First-principles data

[LAK on r2SCAN geometries] amorphous mixed oxide of indium, gallium and zinc in the atomic proportions 3:2:1, 12 Zn atoms, quenched, defect-free, sample ID 8 (remark: such values missed their lab check; a learned potential made the glass): ⁶⁷Zn C_Q magnitude averaged over all sites = 20.4 MHz, average absolute ⁶⁷Zn NQCC (C_Q) across the 8 sites bonded to 4 O atoms = 22.1 MHz, average absolute ⁶⁷Zn NQCC (C_Q) across the 4 sites bonded to 5 O atoms = 16.9 MHz